First-principles data

Calculations on F interstitial in 3:1:2 (In:Ga:Zn) amorphous In-Ga-Zn oxide (at a site where it rests at charge -1 as a fluoride ion, with F bonded to In at 2.07 Å, In at 2.11 Å, Fermi level at the conduction band minimum, against ½F2) with DFT-HSE06 (remark: a learned potential made the glass; not checked against measurements; one site in one model) yield a formation energy at charge -1 of -3.18 eV.

Calculations on the band of the rock of CH3 bonded to C (mixed with the C-C stretch of CH3 bonded to C; rock of CH3 bonded to N; the 2nd highest in wavenumber of 4 such; 5 modes per cell) at the reacting site after the step Hf(NEtMe)4 → Hf(NEtMe)3* + NEtMe* on bare Si(100), with buckled dimers (p(2×2)) (1.2 nm² cell) with DFT-PBEsol (remark: not checked against measurements; the product may have lower forms; rough, from few k-points) yield an absolute IR intensity A per cell (E ∥ surface, both directions summed) of 32 km/mol.

Calculations on atomic Cl adsorbed on 4H-SiC(0001), with one H on each top Si atom (coverage 1.02 per nm²) with r2SCAN+rVV10 (remark: at best metastable, as a reacted form is lower in r2SCAN+rVV10; a bond of the surface opens) yield a surface deformation energy of 3.59 eV, an adsorbate-surface interaction energy E_int at the adsorbed geometry of -3.58 eV, a nonlocal correlation contribution to the adsorption energy (dispersion) of -0.15 eV, a change in zero-point energy upon adsorption of 0.04 eV and a highest adsorbate harmonic frequency of 551 1/cm.

With HSE06 on r2SCAN geometries, we obtain for a Zn atom (bonded to 4 O at 1.89 to 2.05 Å) in amorphous In-Ga-Zn oxide (In:Ga:Zn = 2:1:1) (defect-free, quenched sample 6) (remark: such values missed their lab check; a learned potential made the glass) a ⁶⁷Zn quadrupolar coupling constant C_Q of 28.7 MHz.

Calculations on a neutral Sn atom on Si's site in clean Si(001)-2×1, strained by −3.0% in its plane (2.22 nm² cell) with r2SCAN+rVV10 (remark: this method missed its lab check) yield a segregation energy from the ninth to the top atomic layer, negative if favourable of -1.16 eV, a segregation energy to the 2nd atomic layer from the 9th (negative = energetically favored) of -0.35 eV, a third-layer segregation energy between the dimer rows, referenced to the ninth layer, negative if favourable of -0.32 eV, an E_seg, 9th → 3rd layer, under a dimer row (negative if favorable) of -0.24 eV, a fourth-layer segregation energy between the dimer rows, referenced to the ninth layer, negative if favourable of -0.25 eV and an E(layer 4, under a dimer row) − E(layer 9) of 0.09 eV.

Calculations on the abstraction reaction SiH2(CH3)2 + OH → SiH2(CH2)(CH3) + H2O in the gas phase with transition-state theory with Eckart tunneling on ωB97M-V//ωB97X-D3(BJ) yield a log10(k∞/cm³ molecule⁻¹ s⁻¹) at 100 °C of -12.8, a log10(k∞/cm³ molecule⁻¹ s⁻¹) at 200 °C of -12.6, a log10(k∞/cm³ molecule⁻¹ s⁻¹) at 300 °C of -12.5 and a log10(k∞/cm³ molecule⁻¹ s⁻¹) at 400 °C of -12.4.

Calculations on a Zn atom (bonded to 4 O at 1.89 to 2.07 Å) in InGaZnO4 (amorphous, low density, 4.75 g/cm³) (defect-free, quenched sample 7) with HSE06 on r2SCAN geometries (remark: such values missed their lab check; a learned potential made the glass) yield a ⁶⁷Zn quadrupolar coupling constant C_Q of 24.9 MHz.

Calculations on the reaction AlH2I* → AlH2* + I* on Al/Ni-terminated NiAl(110) with RPBE//rev-vdW-DF2 yield an energy barrier for the surface reaction from the adsorbed initial state of 0.23 eV and a transition-state level on the energy profile, with the gas-phase reactant as zero of -1.24 eV.

With r2SCAN ΔSCF on r2SCAN+rVV10 geometries, we obtain for a surface O atom (bonded to 3 Ga; 1.7 Å below the surface's top heavy atom; one of 8 alike) of clean β-Ga2O3(010) slab (remark: its lab check passed, but had no case like this; the surface is metastable, as it has a lower form) an O 1s binding energy (referenced to the vacuum level, calibrated to one measured line) of 536.18 eV, a binding energy offset of the oxygen 1s photoemission peak from the substrate's own peak of -0.16 eV, an O 1s core-level shift excluding final-state screening, relative to the same line of the substrate of -0.09 eV and a relaxation contribution to the O 1s chemical shift with respect to the substrate peak of -0.07 eV.

With r2SCAN on r2SCAN+rVV10 geometries, we obtain for the reaction Si-N + HF → Si-F + H-N of one molecule with one Si-N bond in Si4O5N2 in the amorphous state (at the bond with the lowest transition state found) (remark: barely checked against measurements; a learned potential made the glass; probably about 0.2 eV too low, to judge by coupled cluster on molecules; the attacked bond doesn't fully break) a ΔE‡ relative to the molecule's lowest minimum beside the bond of 0.24 eV.

With DFT-r2SCAN, we obtain for an ordered alloy with In on 1 of 2 Ga sites in GaN [P63mc] (wurtzite structure, neutral GaInN2 cell of symmetry P3m1, In fills whole (0001) planes, in tension along [0001], other stresses relaxed) a tensile Cauchy stress σ at a strain of 15% of 29.9 GPa, a tensile Cauchy stress σ at a strain of 16.2% of 29.6 GPa and a tensile Cauchy stress σ at a strain of 17.5% of 28.6 GPa.

Calculations on the reaction O-TaCl4* + H → O-TaCl3* + HCl (ligand's removal by a hydrogen atom; following O-H* + TaCl5 → O-TaCl4* + HCl; the grafted Ta is bonded to one O and one OH of the surface) on α-cristobalite SiO2(101) with 4.9 single silanols per nm² (1.63 nm² cell) with HSE06-D3(BJ)//r2SCAN+rVV10 yield a theoretical thin-slab band gap including surface states before the reaction of 4.24 eV, a slab HOMO energy vs. vacuum before reaction of -8.59 eV, a vacuum-aligned lowest empty level of the slab before the surface reaction of -4.35 eV, a theoretical thin-slab band gap including surface states at the transition state of 2.73 eV, a theoretical thin-slab band gap with surface states for the product surface after any gaseous product has desorbed of 2.21 eV and a vacuum-referenced highest occupied level of the reacted slab once any volatile product has desorbed of -5.36 eV.

Calculations on the gas-phase dissociation SnMe3(dmae) → SnMe3 + dmae (dmae: 2-dimethylaminoethoxo) with B2GP-PLYP-D3(BJ)//ωB97X-D3(BJ) (remark: not checked against measurements) yield a 0 K bond dissociation energy of 3.73 eV.

Calculations on pyrrole adsorbed on Si0.5Ge0.5(100)-(2×1), with one H on each dimer atom (coverage 0.82 per nm², intact) with r2SCAN+rVV10 (remark: not checked against measurements; one random arrangement of the alloy) yield an adsorption energy, negative when adsorption is favourable of -0.32 eV.

With r2SCAN+rVV10, we obtain for monolayer NbOBr2 in the NbOI2 structure (at -2% strain along the halogen-bridged axis with the other axis held, uniform polarization reversal at fixed lattice, at the transition state) (remark: not checked against measurements) a minimum Nb–O distance for 6-fold coordinated Nb of 1.83 Å, a longest Nb–O bond length (6-fold coordinated Nb) of 2.04 Å, a minimum Nb–Br distance for 6-fold coordinated Nb of 2.58 Å and a longest Nb–Br bond length (6-fold coordinated Nb) of 2.67 Å.

Calculations on the aqueous cleavage of the Hf-O bond of Hf(OH)3-OY(OH)2(H2O) (a cluster model of doped or mixed HfO2) by HF with H3O⁺ (3 further explicit waters, etchant at 1 mol/L, its parts already together, a path on which the metal first binds the new group) with r2SCAN-D4/SMD//B3LYP-D4 (remark: this method missed its lab check; the change with temperature is unreliable; the metal has fewer neighbors than in many solids, so may react far more easily than its film; the metal may hold too few waters; ωB97M-V's barriers on metals are below measured ones; forms with a further bridge, which can be much lower, were left out) yield a log10 of the pseudo-first-order Eyring rate constant per bond in s⁻¹ at 80 °C and 1 mol/L preassociated etchant of 7.2.

Calculations on an ordered monolayer of the carboxylic acid C5H10O2 (R-COOH → RCOO* + ½ H2, R = butyl) on bare Cu(111) (5.21 molecules per nm², 2 per cell) with rev-vdW-DF2 (remark: this kind of calculation missed its lab check) yield a d_SAM (top uncoated-surface atom to top adsorbate atom, excl. H) of 7.2 Å.

Calculations on antiperovskite Sc3AlC [Pm-3m] (r2SCAN structure) with DFT-HSE06 (remark: its Fermi surface is small, so slight doping could change this greatly) yield a Fermi velocity averaged over the Fermi surface of 3.40 ×10⁵ m/s.

With DFT-r2SCAN, we obtain for missing O atom near the interface of amorphous La2O3 with amorphous SiO2 (1.8 Å into the amorphous La2O3 from interface 1, total charge +2, reaction: H in the O vacancy + H on a nearby anion → the vacancy + H2) (remark: one path at one site in one model; only H's modes are counted; not checked against measurements) a zero-point energy contribution to the forward reaction barrier for hydrogen (¹H) of -0.066 eV, a zero-point energy contribution to the forward reaction barrier for deuterium of -0.047 eV, a ZPE correction to the reverse activation energy (H) of -0.036 eV, a ΔE_ZPE,rev (D) of -0.026 eV, a zero-point energy of the products minus that of the reactants, with hydrogen of -0.030 eV and a ZPE(final state) − ZPE(initial state), D isotope of -0.021 eV.

Calculations on Pd/1T-HfS2 monolayer with one upper-face S monovacancy (one Pd atom, no substrate) (where it lands from above, in a periodic sheet of 47 atoms) with r2SCAN+rVV10 yield a HOMO energy relative to the vacuum level on the atom's side of -6.43 eV and an energy of the lowest unoccupied state referenced to the atom-side vacuum level of -4.92 eV.

With ωB97X-D3(BJ), we obtain for the transition state of the gas-phase reaction Hf(CH3)2Cp2 + Si(OH)(NH2)3 → Hf(OSi(NH2)3)(CH3)Cp2 + CH4 (singlet path; second reactant: a molecular model of a silanol on nitride; surface modeled: silicon nitride) a modulus of the imaginary frequency ω‡ of 648 1/cm, a Hf–H bond length (additional bond between the reactants) of 2.17 Å, an order of the additional hafnium-hydrogen bond between the two reacting species from Mayer analysis of 0.16 and a Hirshfeld fragment charge (first reactant) of 0.02 e.

Calculations on a Nb dopant on a Hf site next to an O monovacancy in monoclinic hafnium oxide (on the O site with 3 Hf neighbours at a mean 2.08 Å, net spin 1 μB at charge -2 and 2 μB at charge -3, in a metastable form at charge -2) with HISS (remark: the spin is unsure; this method missed its lab check) yield a (2-/3-) thermodynamic transition level above the valence band edge of 6.02 eV and a (2-/3-) thermodynamic transition level below the conduction band edge of 0.56 eV.

Calculations on an O atom (bonded to 3 In; 2.88 Å from the defect) at interstitial H (charge -1; as a hydroxyl; nearest metals Zn at 2.5 Å, In at 2.8 Å, In at 2.8 Å, Ga at 3.0 Å and Ga at 3.1 Å) in amorphous multicomponent oxide with In, Ga and Zn cations in a mole ratio of 4:1:1 with DFT-r2SCAN (remark: such values missed their lab check; a learned potential made the glass; it may ionize in a larger cell; metals trap two of the electrons, and in HSE06 such forms are almost never as stable as charge +1) yield a ¹⁷O C_Q of 5.46 MHz and a ηQ of 0.35.

With ωB97M-V/SMD//B3LYP-D4 with no outer waters, we obtain for the ligand substitution reaction [Ga(C2H3N3)(H2O)5]³⁺ + C2H3N3 → [Ga(C2H3N3)2(H2O)4]³⁺ + H2O in water (ligand, in any protonation state: 1,2,4-triazole) (remark: this method missed its lab check; the method's mean absolute error on like measurements is 8.1 log units) a binding constant expressed as log10 K at 25 °C of 2.7 and a standard reaction Gibbs energy at 25 °C of -15.2 kJ/mol.